DFT results

When the aqueous oxidation of the Si-H bond of Si(SiH3)(CH3)(OH)-H (a cluster model of silicon with carbon) by H2O2 (with 3 extra explicit solvent waters and 1 molar etchant, an alternative (concerted oxidation) to the lowest-lying pathway found) is calculated with r2SCAN-D4/SMD//B3LYP-D4 (remark: this method missed its lab check), the Δ‡G at 25 °C (greatest increase from the reactants or any preceding local minimum) is 83.3 kJ mol⁻¹.

When Si-N hydrolysis of Si(OSiH3)2(NH2)-NHSiH3 (SiON cluster model) by H2O(l) (associative route in pure H₂O, 3 explicit waters in addition to the reactants) is calculated with LC-ωPBE-D3(BJ)/SMD//B3LYP-D4 (remark: this method missed its lab check; ωB97M-V's Si-N barriers are far below those from measured etch rates), the Δ‡G at 25 °C (greatest increase from the reactants or any preceding local minimum) is 82.6 kJ mol⁻¹ and the log10 of the Eyring rate constant per bond (s⁻¹) in pure water at 25 °C is -1.7.

We ran PBE0-D3(BJ)/SMD//B3LYP-D4 on the aqueous-phase oxidation of GeH(SiH3)2-SiH3 (a cluster representing SiGe) at the Ge-Si bond by the HO2⁻ ion (3 additional explicit water molecules, 1 M etchant, stepwise oxidation, alternative to the lowest pathway found) (remark: this method missed its lab check; ωB97M-V's barriers for Ge and SiGe are far above those from measured etch rates) and found that its Δ‡G at 25 °C (greatest increase from the reactants or any preceding local minimum) is 39.9 kJ mol⁻¹.

When the aqueous cleavage of the Si-O bond of Si(OSiH3)2F-OSiH3 (a cluster model of SiO2) by F⁻ with NH4⁺ (3 further explicit waters, etchant at 1 mol/L, its parts already together, associative path) is calculated with ωB97M-V/C-PCM//B3LYP-D4 (remark: this method missed its lab check), the Δ‡G at 25 °C (greatest increase from the reactants or any preceding local minimum) is 77.3 kJ mol⁻¹ and the common logarithm of the transition-state theory (TST) rate per bond per second with 1 molar pre-associated etchant at 25 °C is -0.7.

We ran ωB97M-V/C-PCM//B3LYP-D4 on the aqueous oxidation of the Si-C bond of SiF3-CH3 (a cluster model of a low-k organosilicate) by peracetic acid (3 additional explicit water molecules, 1 M etchant, stepwise oxidation, alternative to the lowest pathway found) (remark: this method missed its lab check; probably too high, as this functional overestimates saddles with a long O-O bond) and found that its Δ‡G at 25 °C (greatest increase from the reactants or any preceding local minimum) is 151.4 kJ mol⁻¹.

When the aqueous reaction Si(OH)2NH(SiH2NH) (ring cluster model of silicon nitride) + HF2⁻ with Si–N cleavage at Si(OH)2-NH (1 M etchant, 3 more waters treated explicitly, associative channel) is calculated with DLPNO-CCSD(T)/CBS//B3LYP-D4 plus ωB97M-V/SMD solvation (remark: this method missed its lab check; ωB97M-V's Si-N barriers are far below those from measured etch rates), the Δ‡G at 25 °C (greatest increase from the reactants or any preceding local minimum) is 47.4 kJ mol⁻¹ and the log10(k_Eyring/s⁻¹) per bond at 25 °C with 1 mol/L etchant is 4.5.

When Si–N bond cleavage by HF together with H3O⁺ in the silicon nitride cluster model Si(NH2)3-NH2 in aqueous solution (reactants plus 3 explicit H2O, preformed etchant complex conc. 1 M, associative mechanism) is calculated with ωB97M-V/SMD//B3LYP-D4 (remark: this method missed its lab check; ωB97M-V's Si-N barriers are far below those from measured etch rates), the Δ‡G at 25 °C (greatest increase from the reactants or any preceding local minimum) is 28.9 kJ mol⁻¹ and the common logarithm of the transition-state theory (TST) rate per bond per second with 1 molar pre-associated etchant at 25 °C is 7.7.

We ran r2SCAN-D4/SMD//B3LYP-D4 on hydrolytic cleavage of the germanium–oxygen bond of the GeO2 model compound Ge(OGeH3)(OH)2-OGeH3 by H2O in an aqueous medium (in pure water, 3 extra waters treated explicitly, associative pathway other than the most favorable one found) (remark: this method missed its lab check) and found that its Δ‡G at 25 °C (greatest increase from the reactants or any preceding local minimum) is 46.4 kJ mol⁻¹.

When the aqueous cleavage of the Si-N bond of SiF3-NHSi(OH)3 (a cluster model of silicon nitride) by OH⁻ (3 further explicit waters, etchant at 1 mol/L, associative path) is calculated with ωB97M-V/C-PCM//B3LYP-D4 (remark: this method missed its lab check; ωB97M-V's Si-N barriers are far below those from measured etch rates), the Δ‡G at 25 °C (greatest increase from the reactants or any preceding local minimum) is 65.1 kJ mol⁻¹ and the log10(k_Eyring/s⁻¹) per bond at 25 °C with 1 mol/L etchant is 1.4.

When the oxidation of the Si-Si bond in the silicon cluster model Si(SiH3)F2-SiH3 by Cl2 in aqueous solution (with 3 extra explicit solvent waters and 1 molar etchant, an alternative (concerted oxidation) to the lowest-lying pathway found) is calculated with LC-ωPBE-D3(BJ)/SMD//B3LYP-D4 (remark: this method missed its lab check), the Δ‡G at 25 °C (greatest increase from the reactants or any preceding local minimum) is 76.1 kJ mol⁻¹.

When rupture of the In–O bond of In(OH)2(H2O)-OIn(OH)2(H2O) (a molecular model of In2O3) on attack by acetic acid in water (3 addl. explicit H2O, 1 M etchant, alt. path (not lowest found), ligand association at the metal first) is calculated with LC-ωPBE-D3(BJ)/SMD//B3LYP-D4 (remark: this method missed its lab check; the metal has fewer neighbors than in many solids, so may react far more easily than its film; the metal may hold too few waters; ωB97M-V's barriers on metals are below measured ones; forms with a further bridge, which can be much lower, were left out), the Δ‡G at 25 °C (greatest increase from the reactants or any preceding local minimum) is 46.9 kJ mol⁻¹.

We ran ωB97M-V/SMD//B3LYP-D4 on the reaction of OH⁻ with GeH(GeH3)2-H (a germanium cluster model) in water that breaks the Ge–H bond (1 further explicit water, etchant at 1 mol/L, an alternative to the lowest path found, direct path with no adduct) (remark: this method missed its lab check; with so few waters the separated reactants lie too high, so the etchant seems too reactive; ωB97M-V's barriers for Ge and SiGe are far above those from measured etch rates) and found that its Δ‡G at 25 °C (greatest increase from the reactants or any preceding local minimum) is 113.1 kJ mol⁻¹.